Computed values

When the 2D heterostructure Bi2Te2Se/WSi2N4 is calculated with HSE06 with a spin-orbit shift, the computed lower sheet's gap is 2.730 eV and the computed upper sheet's gap is 0.506 eV.
When antisite antimony on the arsenic sublattice (Sb_As) in AsO5Sb (space group No. 19) (in the growth that favours it most) is calculated with r²SCAN with HSE06 band edges, the formation energy with Fermi level in mid gap is 0.95 eV.
We ran r2SCAN on CsFeGdO3 (space group No. 11) and found that its Curie Weiss temperature is -161 K.
When CaO9Ru2Sr3 (space group No. 14) is calculated with r2SCAN, the slowest magnon speed is 13 km/s.
We ran r2SCAN on MgMo2O7 (space group No. 14) (at 300 K) and found that its frequency below which heat is carried (50%) is 51 cm-1 and its frequency below which heat is carried (90%) is 271 cm-1.
We ran r²SCAN+rVV10 on AsP3 (space group No. 6) and found that its rms displacement along one axis at 298 K (As) is 0.086 Å and its rms displacement along one axis at 298 K (P) is 0.093 Å.
When K2USn2S6 (space group C2/m) is calculated with r²SCAN+rVV10 shifted to the HSE06 gap, the direct absorption at 589 nm is 15 per μm.
When Ba4PS2 (space group Cmcm) is calculated with r²SCAN+rVV10, the band centre from the valence band top (filled shells, Ba 5p) is -14.18 eV, the band centre from the valence band top (filled shells, P 3p) is -1.81 eV and the band centre from the valence band top (filled shells, S 3p) is -3.57 eV.